a (11-20)-oriented ZnPbF₆ surface (R-3, no. 148) (film 13.1 angstroms in thickness) was studied in GGA-PBEsol, where its E_surf equals 0.6 J m⁻².
A Va_V× center (next to 4 Co and 4 V) in V₅Co (Cmmm, no. 65) (cell size N_atoms = 36) was studied in HISS, where its DOS within ~0.4 eV of E_F equals 0.653 states/eV per atom.
Within r²SCAN, a (110) surface slab of Sr₂CaMg₃ (thickness: approx. 9 Å, indexing: ordered cell) is found to have a DOS within ~0.2 eV of E_F of 0.943 states/eV per atom.
In₄GaAs₄Sb (Imm2, no. 44) was studied in GGA-PBEsol, where its θ_D from the mean sound velocity equals 234.6 K.
Within r²SCAN0, a Sn_Sb center (site 4 of 5) in Ga₃Al₃PSb₅ (Pmm2, no. 25) (1/10 substitution) (remark: doubtful) is found to have a total spin magnetic moment of the cell of 0.498 μB and a maximum site-projected spin moment of 0.132 μB.
Within HSE, a Sᵢ× center in MgCd₂S₂Se (Cm, no. 8) (cell size N_atoms = 36) is found to have a calculated largest eigenvalue gap in the neighborhood of the Fermi level of 2.120 eV and a calculated energy gap between occupied and unoccupied states of 2.120 eV.
Within LDA, a S_Sn× center in SnSTe (I4₁md, no. 109) (pure-element reservoirs, 24-atom supercell) (remark: doubtful: it includes the strain energy of another functional's geometry) is found to have a defect formation energy of 1.3 eV.
A Ti_Al× center (next to 5 Al, 8 Co and 1 Ti) in TiCo₅Al₄ (P4/mmm, no. 123) (cell size N_atoms = 40) was studied in r²SCAN (remark: doubtful), where its spin polarization near the Fermi level equals 44.07 %.